Simulation summary

orthorhombic WMoC₂(100) surface (space group Imm2), thickness t = 7.2 Å | DFT-r2SCAN | mean NN distance 2.114 Å | film thickness (nucleus to nucleus) 5.637 Å | shortest nearest-neighbor distance 2.032 Å
Fe₂C, (010) thin film, ca. 10 Å thick, outermost iron exchanged for nickel | DFT-PBEsol | mean NN distance 1.873 Å | thickness d from the bottommost to the topmost atom 9.031 Å | dNN between a substituted site and the rest of the film 1.847 Å
AgAl3 (space group P4/nmm), (110) surface, 6.1 Å film | DFT-r2SCAN | mean NN distance 2.815 Å | film thickness (nucleus to nucleus) 4.088 Å | shortest nearest-neighbor distance 2.793 Å
monoclinic BaC₂(010) surface (space group C2/c), thickness t = 7.1 Å | DFT-HSE06 | mean NN distance 1.768 Å | film thickness (nucleus to nucleus) 5.038 Å | shortest nearest-neighbor distance 1.250 Å
orthorhombic Ti₂Sn(001) surface (space group Pnma), thickness t = 4.3 Å | DFT-r2SCAN | mean NN distance 2.770 Å | film thickness (nucleus to nucleus) 3.033 Å | shortest nearest-neighbor distance 2.709 Å
La3AuGa2 (space group P4/mmm), (110) surface, 7.9 Å film | DFT-r2SCAN | mean NN distance 3.168 Å | film thickness (nucleus to nucleus) 5.525 Å | shortest nearest-neighbor distance 3.058 Å
monoclinic SrTeO₄(010) surface (space group P2/c), thickness t = 6.0 Å | DFT-HSE06 | mean NN distance 1.974 Å | film thickness (nucleus to nucleus) 4.236 Å | shortest nearest-neighbor distance 1.822 Å
tetragonal Zr₄CoPd(101) surface (space group P4/mcc), thickness t = 4.1 Å | DFT-r2SCAN | mean NN distance 2.524 Å | film thickness (nucleus to nucleus) 2.587 Å | shortest nearest-neighbor distance 2.335 Å
Y3Ir (space group Pnma), (100) surface, 7.2 Å film | DFT-r2SCAN | mean NN distance 2.731 Å | film thickness (nucleus to nucleus) 6.400 Å | shortest nearest-neighbor distance 2.602 Å
Cd2ZnS3 (space group Pmn21), (010) surface, 12.1 Å film | DFT-HSE06 | mean NN distance 2.416 Å | film thickness (nucleus to nucleus) 10.45 Å | shortest nearest-neighbor distance 2.356 Å
BaSr2Zn, (110) film, about 8 Å thick (on the ordered crystal's own axes), with La for the outermost Ba | DFT-PBEsol | mean NN distance 3.300 Å | thickness d from the bottommost to the topmost atom 5.375 Å | dNN between a substituted site and the rest of the film 3.405 Å
rhombohedral PtPd₂Ge₄(101̄1) surface (space group R3̄m), thickness t = 13.5 Å | DFT-r2SCAN | mean NN distance 2.512 Å | film thickness (nucleus to nucleus) 11.96 Å | shortest nearest-neighbor distance 2.457 Å
tetragonal BaAl₂Te₄(101) surface (space group P4/nbm), thickness t = 10.5 Å | DFT-HSE06 | mean NN distance 2.689 Å | film thickness (nucleus to nucleus) 9.558 Å | shortest nearest-neighbor distance 2.451 Å
cubic Pd₂AuBi(110) surface (space group Fm3̄m), thickness t = 7.0 Å | DFT-r2SCAN | mean NN distance 2.798 Å | film thickness (nucleus to nucleus) 4.902 Å | shortest nearest-neighbor distance 2.757 Å
orthorhombic Ca₂ZnO₃(100) surface (space group Cmc2₁), thickness t = 11.2 Å | DFT-HSE06 | mean NN distance 2.061 Å | film thickness (nucleus to nucleus) 9.178 Å | shortest nearest-neighbor distance 1.964 Å
tetragonal Fe₃CoNi(110) surface (space group P4mm), thickness t = 6.9 Å | DFT-PBEsol | mean NN distance 2.419 Å | film thickness (nucleus to nucleus) 5.437 Å | shortest nearest-neighbor distance 2.367 Å
tetragonal La₅InSe₄(110) surface (space group I4/m), thickness t = 13.7 Å | DFT-r2SCAN | mean NN distance 2.993 Å | film thickness (nucleus to nucleus) 12.69 Å | shortest nearest-neighbor distance 2.880 Å
tetragonal CoPd₂Al₃(101) surface (space group P4/mmm), thickness t = 11.1 Å | DFT-r2SCAN | mean NN distance 2.494 Å | film thickness (nucleus to nucleus) 10.05 Å | shortest nearest-neighbor distance 2.364 Å
InPd₄Sb₃, (010) thin film, film thickness ~11 Å, plane indexed on the ordered lattice, P replacing the outermost Sb atoms | DFT-PBEsol | mean NN distance 2.543 Å | thickness d from the bottommost to the topmost atom 9.811 Å | dNN between a substituted site and the rest of the film 2.270 Å
hexagonal Ru₄Pt(101̄0) surface (space group P6₃/mmc), thickness t = 4.7 Å | DFT-r2SCAN | mean NN distance 2.582 Å | film thickness (nucleus to nucleus) 3.128 Å | shortest nearest-neighbor distance 2.556 Å
rhombohedral In₂TeSe(112̄0) surface (space group R3̄m), thickness t = 4.2 Å | DFT-r2SCAN | mean NN distance 2.794 Å | film thickness (nucleus to nucleus) 2.944 Å | shortest nearest-neighbor distance 2.734 Å
BaZnTiSe4 (space group P4/nbm), (100) surface, 12.2 Å film | DFT-HSE06 | mean NN distance 2.542 Å | film thickness (nucleus to nucleus) 10.96 Å | shortest nearest-neighbor distance 2.380 Å
tetragonal MgTi₄Rh₅(110) surface (space group P4/mmm), thickness t = 6.6 Å | DFT-r2SCAN | mean NN distance 2.559 Å | film thickness (nucleus to nucleus) 4.801 Å | shortest nearest-neighbor distance 2.435 Å
rhombohedral AgBr₃(112̄0) surface (space group R3̄m), thickness t = 8.4 Å | DFT-r2SCAN | mean NN distance 2.594 Å | film thickness (nucleus to nucleus) 6.299 Å | shortest nearest-neighbor distance 2.577 Å
tetragonal IrRh₄(110) surface (space group I4/m), thickness t = 8.5 Å | DFT-r2SCAN | mean NN distance 2.603 Å | film thickness (nucleus to nucleus) 7.406 Å | shortest nearest-neighbor distance 2.577 Å
GaAl4N5 (space group I-4), (100) surface, 3.5 Å film | DFT-HSE06 | mean NN distance 1.802 Å | film thickness (nucleus to nucleus) 2.367 Å | shortest nearest-neighbor distance 1.726 Å
tetragonal VRh₄Pt₄(110) surface (space group I4/mmm), thickness t = 11.5 Å | DFT-r2SCAN | mean NN distance 2.611 Å | film thickness (nucleus to nucleus) 9.442 Å | shortest nearest-neighbor distance 2.585 Å
monoclinic Ag₂SiSe₃(010) surface (space group P2₁/c), thickness t = 6.9 Å | DFT-HSE06 | mean NN distance 2.347 Å | film thickness (nucleus to nucleus) 5.684 Å | shortest nearest-neighbor distance 2.161 Å
cubic GaAlGe(110) surface (space group F4̄3m), thickness t = 11.0 Å | DFT-r2SCAN | mean NN distance 2.660 Å | film thickness (nucleus to nucleus) 9.122 Å | shortest nearest-neighbor distance 2.633 Å
trigonal PbI₂ (space group P3m1), free-standing 2D crystal, 4 ML | r2SCAN+rVV10 | mean NN distance 3.236 Å | thickness d from the bottommost to the topmost atom 24.89 Å | mean interlayer spacing ⟨d⟩ 7.044 Å
tetragonal CoTe (space group P4/nmm), free-standing 2D crystal, layer number N = 1 | r2SCAN+rVV10 | mean NN distance 2.457 Å | thickness d from the bottommost to the topmost atom 3.240 Å | lattice constant a 3.694 Å
hexagonal LaScCu₄(101̄0) surface (space group P6/mmm), thickness t = 7.3 Å | DFT-r2SCAN | mean NN distance 2.551 Å | film thickness (nucleus to nucleus) 5.586 Å | shortest nearest-neighbor distance 2.333 Å